{"formula": "Pb₃SnSeTe₂S", "sg": "Pmm2", "case": "Pmm2 ordering, 62% unlike pairs", "xc": "DFT (PBEsol)", "relative energy taking the Pmm2 atomic ordering with 46% unlike-species pairs as zero [meV/atom]": 26.49}